Computed values

Within ωB97M-V//PBE0-D3(BJ), the gas-phase reaction GeMe3(NHEt) → GeMe3(NH2) + C2H4 (remark: not checked against measurements) is found to have a Δ‡H at 298 K (one step) of 266.3 kJ/mol, an activation Gibbs energy ΔG‡ at 298 K and 1 bar for a single step of 268 kJ/mol, an activation Gibbs energy ΔG‡ at 500 K and 1 bar for a single step of 268 kJ/mol and an activation Gibbs energy ΔG‡ at 700 K and 1 bar for a single step of 269 kJ/mol.
the gas-phase reaction GeH3(OiPr) → GeH4 + Me2CO was studied in ωB97M-V//PBE0-D3(BJ) (remark: not checked against measurements), where its Δ‡H at 298 K (one step) equals 255.3 kJ/mol, its activation Gibbs energy ΔG‡ at 298 K and 1 bar for a single step equals 259 kJ/mol, its activation Gibbs energy ΔG‡ at 500 K and 1 bar for a single step equals 261 kJ/mol and its activation Gibbs energy ΔG‡ at 700 K and 1 bar for a single step equals 263 kJ/mol.
Within ωB97M-V//ωB97X-D3(BJ), the gas-phase abstraction Ni(dmap)2 + H → Ni(CH3N(CH3)CHCH(CH3)O)(dmap) + H2 (dmap: 1-dimethylamino-2-propoxide) (remark: this method missed its lab check on activation energies; spin-contaminated) is found to have an enthalpy of the doublet transition state relative to the separated reactants at 298 K of 28.4 kJ/mol.
the gas-phase addition reaction of RuO<sub>4</sub> with CH<sub>3</sub>OH giving RuO<sub>3</sub>(CH<sub>3</sub>O)(OH) was studied in PW6B95-D3(BJ)//ωB97X-D3(BJ) (remark: not checked against measurements), where its enthalpy of activation at 298 K (singlet pathway, from separated reactants) equals 111.2 kJ/mol.
Within ωB97M(2)//PBE0-D3(BJ), the gas-phase reaction SeHF → Se + HF (remark: not checked against measurements; the products need a change of spin) is found to have a Δ‡H at 298 K (one step) of 205.0 kJ/mol.
the gas-phase reaction Al(NEt2)3 + H2O → Al(NEt2)2(OH) + HNEt2 was studied in ωB97M-V//PBE0-D3(BJ) (remark: not checked against measurements; the saddle lies below the separated products; the reactants first form a complex; the barrier from the reactants' complex may be much higher), where its one-step barrier height in enthalpy at 298 K with respect to the free reactants equals -58.2 kJ/mol, its apparent Gibbs free energy barrier of the single step at 298 K and 1 bar, relative to infinitely separated reactants equals -8 kJ/mol, its apparent Gibbs free energy barrier of the single step at 500 K and 1 bar, relative to infinitely separated reactants equals 26 kJ/mol and its apparent Gibbs free energy barrier of the single step at 700 K and 1 bar, relative to infinitely separated reactants equals 60 kJ/mol.
the gas-phase protolysis MoO2I2 + HCOOH → MoO2(HCOO)I + HI was studied in CCSD(T)//ωB97X-D3(BJ) (remark: the same calculation in ωB97M-V missed its lab check on activation energies; its basis overbinds saddles with such heavy atoms, so the barrier is probably too low), where its enthalpy of activation at 298 K (singlet pathway, from separated reactants) equals 49.0 kJ/mol.
Within optB88-vdW//PBE0-D3(BJ), the gas-phase reaction Hf(CH3O)(MeCp)2(CH3) → Hf(HCHO)(MeCp)2 + CH4 (remark: the same calculation in ωB97M-V missed its lab check on main-group barriers) is found to have a one-step enthalpy of activation, 298 K of 142.5 kJ/mol.
Within ωB97M(2)//PBE0-D3(BJ), the gas-phase reaction Al(CH3CH(CH2)CH3)3 → Al(CH3CH(CH2)CH3)2(CH3) + CH3CHCH2 (remark: the same calculation in ωB97M-V missed its lab check on main-group barriers) is found to have a one-step enthalpy of activation, 298 K of 157.6 kJ/mol.
Within ωB97M-V//PBE0-D3(BJ), the gas-phase reaction P(OEt)3 + NH3 → P(NH2)(OEt)2 + EtOH (remark: not checked against measurements; the barrier from the reactants' complex may be much higher) is found to have a one-step barrier height in enthalpy at 298 K with respect to the free reactants of 205.9 kJ/mol, an apparent Gibbs free energy barrier of the single step at 298 K and 1 bar, relative to infinitely separated reactants of 254 kJ/mol, an apparent Gibbs free energy barrier of the single step at 500 K and 1 bar, relative to infinitely separated reactants of 287 kJ/mol and an apparent Gibbs free energy barrier of the single step at 700 K and 1 bar, relative to infinitely separated reactants of 319 kJ/mol.
the gas-phase reaction NbF<sub>5</sub> + H<sub>2</sub>O<sub>2</sub> → Nb(OOH)F<sub>4</sub> + HF was studied in CCSD(T)//ωB97X-D3(BJ) (remark: the same calculation in ωB97M-V missed its lab check on activation energies; its basis overbinds saddles with such heavy atoms, so the barrier is probably too low), where its enthalpy of activation at 298 K (singlet pathway, from separated reactants) equals 15.2 kJ/mol.
the gas-phase reaction Si(CH3)2(N(CH3)2)2 + Si(NH2)(OSiH3)3 → Si(CH3)2(N(CH3)2)(NHSi(OSiH3)3) + HN(CH3)2 (second reactant: a molecular model of an amino group on oxide; surface modeled: silicon oxynitride) was studied in PBE0-D3(BJ)//ωB97X-D3(BJ) (remark: not checked against measurements), where its enthalpy of activation at 298 K (singlet pathway, from separated reactants) equals 97.9 kJ/mol.
the gas-phase oxidative addition of NH<sub>3</sub> to NiCl<sub>2</sub> to form NiH(NH<sub>2</sub>)Cl<sub>2</sub> was studied in ωB97M-V//ωB97X-D3(BJ) (ωB97X-V for some structures) (remark: this method missed its lab check on activation energies), where its enthalpy of activation at 298 K (singlet pathway, from separated reactants) equals 215.0 kJ/mol.
the gas-phase reaction GeEt4 + H2S → GeEt3(SH) + C2H6 was studied in PBE0-D3(BJ) (remark: not checked against measurements; the barrier from the reactants' complex may be much higher), where its one-step barrier height in enthalpy at 298 K with respect to the free reactants equals 177.1 kJ/mol and its entropic term ΔS‡ of the one-step barrier at 298 K and 1 bar, measured from separated reactants equals -145 J/(mol K).
the gas-phase reaction Hf(vinyl)Cl3 → HfHCl3 + C2H2 was studied in ωB97M-V//PBE0-D3(BJ) (remark: not checked against measurements; the saddle lies below the separated products), where its Δ‡H at 298 K (one step) equals 169.8 kJ/mol, its activation Gibbs energy ΔG‡ at 298 K and 1 bar for a single step equals 173 kJ/mol, its activation Gibbs energy ΔG‡ at 500 K and 1 bar for a single step equals 174 kJ/mol and its activation Gibbs energy ΔG‡ at 700 K and 1 bar for a single step equals 174 kJ/mol.
Within r2SCAN-D4//ωB97X-D3(BJ), the gas-phase protolysis MoH2Cp2 + N2H4 → MoH2(NH2NH)Cp + CpH (remark: the same calculation in ωB97M-V missed its lab check on activation energies; the saddle lies below the separated products) is found to have an enthalpy of activation at 298 K (singlet pathway, from separated reactants) of 128.9 kJ/mol.
Within ωB97M-V//PBE0-D3(BJ), the gas-phase reaction Mo(NEtMe)5 → Mo(NHMe)(NEtMe)4 + C2H4 (remark: not checked against measurements) is found to have a Δ‡H at 298 K (one step) of 270.1 kJ/mol, an activation Gibbs energy ΔG‡ at 298 K and 1 bar for a single step of 276 kJ/mol, an activation Gibbs energy ΔG‡ at 500 K and 1 bar for a single step of 278 kJ/mol and an activation Gibbs energy ΔG‡ at 700 K and 1 bar for a single step of 281 kJ/mol.
the gas-phase reaction CH3CH2OH + cyclo[NHSiH2NHSiH2] → CH3CH2OSiH2NHSiH2NH2 (second reactant: a molecular model of a silazane ring of two Si; surface modeled: silicon nitride) was studied in CCSD(T)//ωB97X-D3(BJ) (remark: not checked against measurements; a structure keeps a stray imaginary mode), where its enthalpy of activation at 298 K (singlet pathway, from separated reactants) equals 32.6 kJ/mol.
the gas-phase reaction SiH3OC(CF3)(CHC(CF3)(O)) → SiHOC(CF3)(CHC(CF3)(O)) + H2 was studied in CCSD(T)//ωB97M-V (remark: the same calculation in ωB97M-V missed its lab check on main-group barriers), where its one-step enthalpy of activation, 298 K equals 266.8 kJ/mol.
the gas-phase silylation reaction BCl<sub>3</sub> + Si<sub>2</sub>Cl<sub>6</sub> → BCl<sub>2</sub>SiCl<sub>3</sub> + SiCl<sub>4</sub> was studied in r2SCAN-D4//ωB97X-D3(BJ) (remark: not checked against measurements), where its enthalpy of activation at 298 K (singlet pathway, from separated reactants) equals 235.2 kJ/mol.
Within PBE0-D3(BJ), the gas-phase reaction ZrCl3(OEt) → ZrCl3(OH) + C2H4 (remark: not checked against measurements) is found to have a Δ‡H at 298 K (one step) of 251.9 kJ/mol and a S<sub>TS</sub> − S<sub>reactants</sub> at 298 K and 1 bar, single step of 4 J/(mol K).
Within PBE0-D3(BJ), the gas-phase reaction AlHMe2 + NH3 → AlMe2(NH2) + H2 (remark: not checked against measurements; the barrier from the reactants' complex may be much higher) is found to have a one-step barrier height in enthalpy at 298 K with respect to the free reactants of -10.0 kJ/mol and an entropic term ΔS‡ of the one-step barrier at 298 K and 1 bar, measured from separated reactants of -154 J/(mol K).
Within CCSD(T)//PBE0-D3(BJ), the gas-phase reaction Si(CH3)3(OC(CF3)(CHC(CF3)(O))) → Si(CH2)(CH3)(OC(CF3)(CHC(CF3)(O))) + CH4 (remark: the same calculation in ωB97M-V missed its lab check on main-group barriers) is found to have a one-step enthalpy of activation, 298 K of 353.3 kJ/mol.
the gas-phase insertion WF6 + SiF2 → W(SiF3)F5 was studied in ωB97M-V//ωB97X-D3(BJ) (ωB97X-V for some structures) (remark: this method missed its lab check on activation energies), where its enthalpy of activation at 298 K (singlet pathway, from separated reactants) equals 57.1 kJ/mol.
Within CCSD(T)//PBE0-D3(BJ), the gas-phase reaction InH2Ph → InH + C6H6 (remark: not checked against measurements) is found to have a Δ‡H at 298 K (one step) of 224.3 kJ/mol.
the gas-phase reaction Ti(NHtBu)(NMe2)3 → Ti(NH2)(NMe2)3 + Me2C=CH2 was studied in r2SCAN-D4//PBE0-D3(BJ) (remark: not checked against measurements), where its Δ‡H at 298 K (one step) equals 268.2 kJ/mol.
the gas-phase abstraction Ir(MeCp)(cod) + H → Ir(cyclo[C(CH2)CHCHCHCH])(cod) + H2 (cod: 1,5-cyclooctadiene) was studied in r2SCAN-D4//ωB97X-D3(BJ) (remark: the same calculation in ωB97M-V missed its lab check on activation energies), where its enthalpy of the doublet transition state relative to the separated reactants at 298 K equals -3.8 kJ/mol.
the gas-phase reaction AlMe2(NHiPr) → AlMe2(NH2) + propene was studied in CCSD(T)//PBE0-D3(BJ) (remark: not checked against measurements), where its Δ‡H at 298 K (one step) equals 306.0 kJ/mol.
Within PBE0-D3(BJ), the gas-phase reaction Rh(C5Me5)(cod) + NH3 → Rh(NH2)(cod) + C5Me5H (cod: 1,5-cyclooctadiene) (remark: not checked against measurements; the saddle lies below the separated products; the barrier from the reactants' complex may be much higher) is found to have a one-step barrier height in enthalpy at 298 K with respect to the free reactants of 172.4 kJ/mol and an entropic term ΔS‡ of the one-step barrier at 298 K and 1 bar, measured from separated reactants of -167 J/(mol K).
Within r2SCAN-D4//PBE0-D3(BJ), the gas-phase reaction CH2CCHC(CH2)OH → CH2CCCCH2 + H2O (remark: the same calculation in ωB97M-V missed its lab check on main-group barriers) is found to have a one-step enthalpy of activation, 298 K of 303.6 kJ/mol.
Within PBE0-D3(BJ), the gas-phase reaction cyclo[C(CH2CH3)(SiH3)CHCHCHCH] → cyclo[CH(CH2CH3)CHCHCHCH] + SiH2 (remark: the same calculation in ωB97M-V missed its lab check on main-group barriers) is found to have a one-step enthalpy of activation, 298 K of 265.1 kJ/mol and a transition-state entropy relative to reactants at 298 K and 1 bar, one step of 13 J/(mol K).
the gas-phase reaction Si(CH3)3(N(CH3)2) → Si(CH2)(CH3)(N(CH3)2) + CH4 was studied in ωB97M(2)//PBE0-D3(BJ) (remark: the same calculation in ωB97M-V missed its lab check on main-group barriers), where its one-step enthalpy of activation, 298 K equals 350.4 kJ/mol.